Computed values

r2SCAN predicts that Hf₆NbZn₅ [Immm] has a reflectance at 450 nm of 53 %, a reflectance at 550 nm of 53 %, a reflectance at 633 nm of 53 % and a reflectance at 650 nm of 54 %.
HSE06 predicts that Bi6MgO4(PO4)4 [P-1] has a calculated smallest direct gap of 4.86 eV, a calculated band-gap energy (incl. SOC) of 4.26 eV and a calculated lowest direct bandgap including spin-orbit interaction of 4.38 eV.
r2SCAN predicts that K₅TlMo₄O₁₆ [P2/m] has a Bader volume averaged over K sites of 19.2 Å3, a Bader volume averaged over Tl sites of 16.1 Å3, a Bader volume averaged over Mo sites of 10.8 Å3 and a Bader volume averaged over O sites of 16.9 Å3.
r2SCAN gives Sc₃Ru₂Rh [P4/mmm] a reflection dip wavelength λ_dip of 440 nm and a R_min at the reflectivity dip of 38 %.